Crystal	Case	Functional	⟨d⟩ of the stretching bonds [Å]
hydroxylated α-cristobalite SiO2(101) (single silanols, 4.9 OH/nm²)	band of the O-C stretch of CH3 bonded to O (the 3rd highest in wavenumber of 3 such; one mode per cell) at the reacting site before the step O-Hf(OMe)3* + H2S → O-Hf(OMe)2(SH)* + MeOH (earlier: Hf(OMe)4 monomer binds at O-H and loses OMe as MeOH), lateral cell size 1.6 nm²	DFT (PBEsol)	1.422